1. inward C diffusion at the FM Ni(111) surface, starting at the energetically preferred surface site and ending at the preferred site in the first 2.15 Å below the surface, 2.1 C atoms/nm²: r2SCAN+rVV10 on rescaled rev-vdW-DF2 geometries (remark: the same calculation in rev-vdW-DF2 missed its lab check) overall electronic energy barrier (w/o ZPVE) 0.88 eV